CaSn (space group Cmcm, no. 63), cell edges c, a, b in order of increasing length by RPBE + Boltzmann transport with electron-phonon scattering (remark: the same calculation in r2SCAN missed its lab check on Hall coefficients for a constant mean free path) → ordinary weak-field Hall coefficient at 295 K (negative if electron-like) (field along a) -12.1 ×10⁻¹⁰ m³/C, ordinary weak-field Hall coefficient at 295 K (negative if electron-like) (field along b) 5.27 ×10⁻¹⁰ m³/C, ordinary weak-field Hall coefficient at 295 K (negative if electron-like) (field along c) -0.795 ×10⁻¹⁰ m³/C, ordinary weak-field Hall coefficient at 295 K (negative if electron-like) (averaged over directions) -2.53 ×10⁻¹⁰ m³/C, phonon-limited Hall mobility at 295 K (from the means over directions) 5.9 cm²/(V s)
Y2BiO2 (space group I4/mmm, no. 139), DFT-r2SCAN optimised crystal structure by r2SCAN + Boltzmann transport with a constant relaxation time (remark: this method missed its lab check on Hall coefficients for a constant mean free path; may not be converged; so anisotropic that a polycrystal's value can lie far from the mean; numerically unsure, as it hardly conducts in one direction) → ordinary weak-field Hall coefficient at 295 K (negative if electron-like) (field along a) -0.355 ×10⁻¹⁰ m³/C, ordinary weak-field Hall coefficient at 295 K (negative if electron-like) (field along c) 0.486 ×10⁻¹⁰ m³/C, ordinary weak-field Hall coefficient at 295 K (negative if electron-like) (averaged over directions) -0.075 ×10⁻¹⁰ m³/C
LiRh2Ge (space group Fm-3m, no. 225), DFT-r2SCAN optimised crystal structure by r2SCAN + SOC + Boltzmann transport with a constant relaxation time (remark: the same calculation in r2SCAN missed its lab check on Hall coefficients for a constant mean free path) → ordinary weak-field Hall coefficient at 295 K (negative if electron-like) 2.41 ×10⁻¹⁰ m³/C
B2 HfRu (space group Pm-3m, no. 221), DFT-r2SCAN optimised crystal structure by r2SCAN + Boltzmann transport with a constant relaxation time (remark: this method missed its lab check on Hall coefficients for a constant mean free path) → ordinary weak-field Hall coefficient at 295 K (negative if electron-like) 4.65 ×10⁻¹⁰ m³/C
TiIrGe (space group Pnma, no. 62), crystal structure from r2SCAN, cell edges b, a, c in order of increasing length by PBEsol + Boltzmann transport with a constant relaxation time (remark: the same calculation in r2SCAN missed its lab check on Hall coefficients for a constant mean free path) → ordinary weak-field Hall coefficient at 295 K (negative if electron-like) (field along a) -1.01 ×10⁻¹⁰ m³/C, ordinary weak-field Hall coefficient at 295 K (negative if electron-like) (field along b) 1.37 ×10⁻¹⁰ m³/C, ordinary weak-field Hall coefficient at 295 K (negative if electron-like) (field along c) -0.498 ×10⁻¹⁰ m³/C, ordinary weak-field Hall coefficient at 295 K (negative if electron-like) (averaged over directions) -0.044 ×10⁻¹⁰ m³/C
PbTaS2 (space group P63/mmc, no. 194), DFT-r2SCAN optimised crystal structure by r2SCAN + Boltzmann transport with a constant relaxation time (remark: this method missed its lab check on Hall coefficients for a constant mean free path; may not be converged; so anisotropic that a polycrystal's value can lie far from the mean) → ordinary weak-field Hall coefficient at 295 K (negative if electron-like) (field along a) 2.44 ×10⁻¹⁰ m³/C, ordinary weak-field Hall coefficient at 295 K (negative if electron-like) (field along c) 0.582 ×10⁻¹⁰ m³/C, ordinary weak-field Hall coefficient at 295 K (negative if electron-like) (averaged over directions) 1.82 ×10⁻¹⁰ m³/C
YRh2Ge2 (space group I4/mmm, no. 139), DFT-r2SCAN optimised crystal structure by r2SCAN + SOC + Boltzmann transport with a constant mean free path (remark: the same calculation in r2SCAN missed its lab check; a component's sign depends on the scattering that is assumed) → ordinary weak-field Hall coefficient at 295 K (negative if electron-like) (field along a) 4.65 ×10⁻¹⁰ m³/C, ordinary weak-field Hall coefficient at 295 K (negative if electron-like) (field along c) -1.99 ×10⁻¹⁰ m³/C, ordinary weak-field Hall coefficient at 295 K (negative if electron-like) (averaged over directions) 2.44 ×10⁻¹⁰ m³/C
YNiP (space group P63/mmc, no. 194), DFT-r2SCAN optimised crystal structure by HSE06 + Boltzmann transport with a constant mean free path (remark: the same calculation in r2SCAN missed its lab check) → ordinary weak-field Hall coefficient at 295 K (negative if electron-like) (field along a) -3.33 ×10⁻¹⁰ m³/C, ordinary weak-field Hall coefficient at 295 K (negative if electron-like) (field along c) 7.26 ×10⁻¹⁰ m³/C, ordinary weak-field Hall coefficient at 295 K (negative if electron-like) (averaged over directions) 0.203 ×10⁻¹⁰ m³/C
CrB-type NbB, cell edges c, a, b in order of increasing length by RPBE + Boltzmann transport with electron-phonon scattering (remark: the same calculation in r2SCAN missed its lab check on Hall coefficients for a constant mean free path) → ordinary weak-field Hall coefficient at 295 K (negative if electron-like) (field along a) -4.83 ×10⁻¹⁰ m³/C, ordinary weak-field Hall coefficient at 295 K (negative if electron-like) (field along b) -2.92 ×10⁻¹⁰ m³/C, ordinary weak-field Hall coefficient at 295 K (negative if electron-like) (field along c) -7.52 ×10⁻¹⁰ m³/C, ordinary weak-field Hall coefficient at 295 K (negative if electron-like) (averaged over directions) -5.09 ×10⁻¹⁰ m³/C, phonon-limited Hall mobility at 295 K (from the means over directions) 51 cm²/(V s)
La2PBr2 (space group P-3m1, no. 164), DFT-r2SCAN optimised crystal structure by PBEsol + Boltzmann transport with a constant mean free path (remark: the same calculation in r2SCAN missed its lab check; without dispersion, so weakly bound layers or chains may lie too far apart; so anisotropic that a polycrystal's value can lie far from the mean; numerically unsure, as it hardly conducts in one direction) → ordinary weak-field Hall coefficient at 295 K (negative if electron-like) (field along a) -4.47 ×10⁻¹⁰ m³/C, ordinary weak-field Hall coefficient at 295 K (negative if electron-like) (field along c) -9.05 ×10⁻¹⁰ m³/C, ordinary weak-field Hall coefficient at 295 K (negative if electron-like) (averaged over directions) -6.00 ×10⁻¹⁰ m³/C
ScAg2In (space group Fm-3m), r2SCAN structure by LAK + Boltzmann transport with a constant mean free path (remark: the same calculation in r2SCAN missed its lab check; the mean Hall coefficient's sign depends on the scattering that is assumed) → ordinary weak-field Hall coefficient at 295 K (negative if electron-like) 0.177 ×10⁻¹⁰ m³/C
YRh2B2C (space group I4/mmm), r2SCAN structure by r2SCAN + SOC + Boltzmann transport with a constant relaxation time (remark: the same calculation in r2SCAN missed its lab check on Hall coefficients for a constant mean free path) → ordinary weak-field Hall coefficient at 295 K (negative if electron-like) (field along a) 2.20 ×10⁻¹⁰ m³/C, ordinary weak-field Hall coefficient at 295 K (negative if electron-like) (field along c) 1.65 ×10⁻¹⁰ m³/C, ordinary weak-field Hall coefficient at 295 K (negative if electron-like) (averaged over directions) 2.02 ×10⁻¹⁰ m³/C